Simulation summary

With PBE0-D3(BJ), we obtain for gaseous AlF3(PMe3) an Al-L bond length (L bound through F) of 1.662 Å, an Al-L bond length (L bound through P) of 2.419 Å, an IAO partial charge of the central Al atom of 1.48 e and a QTAIM charge on the central Al of 2.53 e.